Calculated properties

PBE0-D3(BJ)/SMD//B3LYP-D4 with 12 explicit outer waters run on the aqueous equilibrium [Cu(H2O)6]²⁺ + C6H5O7³⁻ ⇌ [Cu(C6H5O7)(H2O)3]⁻ + 3 H2O, ligand, in any protonation state: citrate (remark: the same calculation in ωB97M-V/SMD missed its lab check; the method's mean absolute error on like measurements is 2.2 log units) finished: lg K for complex formation at 25 °C = 15.9
PBE0-D3(BJ)/SMD//B3LYP-D4 with no outer waters run on [In(H2O)6]^3+ + C2H6O7P2^2- = [In(C2H6O7P2)(H2O)4]^+ + 2 H2O (aqueous), ligand, in any protonation state: 1-hydroxyethane-1,1-diphosphonate (remark: the same calculation in ωB97M-V/SMD missed its lab check; the method's mean absolute error on like measurements is 8.8 log units) finished: lg K for complex formation at 25 °C = 22.7